DFT results

## Al2Ga2Mn3, (100) slab, with a thickness of about 8 Å, orientation given in the ordered crystal's own axes
HISS results
remark: doubtful
vacuum work function: 4.57 eV

## Bi2Sc4O(100) in I4/mmm, No. 139, 10.7 Å slab
HISS results
vacuum work function: 3.43 eV

## La2Rh2Pd, (100) film, about 9 Å thick (on the ordered crystal's own axes), with Pr for the outermost La
PBEsol results
vacuum work function: 3.42 eV

## Sn4AuPt2(0001) in R-3m, No. 166, 9.2 Å slab
HSE06 results
remark: doubtful
vacuum work function: 3.96 eV

## Co2MoTi3Si3(010) in Amm2, No. 38, 16.1 Å slab
PBEsol results
vacuum work function: 4.17 eV

## Zn5Pd2Ir(100) in I4/mmm, No. 139, 5.8 Å slab
r²SCAN+D3(BJ) results
vacuum work function: 4.61 eV

## HfNb2CN2 in I4mm, (110) surface, 8.9 Å film
rev-vdW-DF2 results
vacuum work function: 3.37 eV

## CuRu3Ta2Ti2(11-20) in R3m, No. 160, 8.7 Å slab
HSE06 results
vacuum work function: 4.60 eV

## IrSr2N2(001) in I4/mmm, No. 139, 6.2 Å slab
HSEsol results
vacuum work function: 1.34 eV

## HfSbTe4 in C2/m, No. 12, nanosheet, thickness 1 layer
LDA results
remark: doubtful
vacuum work function: 5.38 eV

## Co8Ir(001) in I4/mmm, No. 139, 5.3 Å slab
r2SCAN results
vacuum work function: 4.59 eV

## Pt2SSe3, antimony-for-selenium substitution (site 5 of 6) in a sheet, 8.33% Sb doping
PBEsol results
remark: doubtful
vacuum work function: 5.73 eV

## AlNb5(010) in Cmmm, No. 65, 6.8 Å slab
PBEsol results
vacuum work function: 4.88 eV

## PtRh8, (110) slab, t_film ≈ 11 Å, surface ∥ parent {100}_cubic, outermost Rh → Ir
HSE06 results
vacuum work function: 5.88 eV

## Al2GdSi2(11-20) in P-3m1, No. 164, 6.3 Å slab
PBEsol results
vacuum work function: 4.00 eV

## CrWB(100) in Immm, No. 71, 7.6 Å slab
HSE06 results
vacuum work function: 4.41 eV

## MgMnP in P4/nmm, (100) surface, 5.6 Å film
LDA results
remark: doubtful
vacuum work function: 4.33 eV

## Nb2Ta, (001) slab, about 10 Å thick, with hafnium in place of the outermost niobium
HSE06 results
vacuum work function: 3.37 eV

## WSc(001) in P4/nmm, No. 129, 7.5 Å slab
r²SCAN+SOC results
vacuum work function: 2.95 eV

## Sn2ZnSr(010) in P21/m, No. 11, 9.0 Å slab
r2SCAN results
vacuum work function: 3.84 eV

## Co5Se8 in F-43m, (001) surface, 9.7 Å film
PBEsol results
vacuum work function: 5.07 eV

## VZr2Se6 in R-3, No. 148, nanosheet, 2-layer
BEEF-vdW results
vacuum work function: 5.86 eV

## AlZrMg, (10-10) slab, thickness t ≈ 14 Å (ordered-cell indices), In substitution at the outermost Al sites
TASK results
vacuum work function: 3.70 eV

## AlScGe, (100) slab, thickness t ≈ 8 Å (ordered-cell indices), Tl substitution at the outermost Al sites
WC results
vacuum work function: 3.19 eV